fluorinated rutile SnO2(110), with 4.7 terminal F and 4.7 bridging F per nm², recoil ejection of F from the surface, momentum imparted along the outward normal to the topmost atom, F, held to the surface by 1 F-Sn bond, 1.29 nm² surface cell at 0 K | r2SCAN meta-GGA | initial length of the F–Sn bond to the surface 1.91 Å | q(F) of the kicked atom (Bader partitioning, before recoil) -0.69 e | mean partial charge from Bader analysis on the tin attached to it before momentum transfer 2.60 e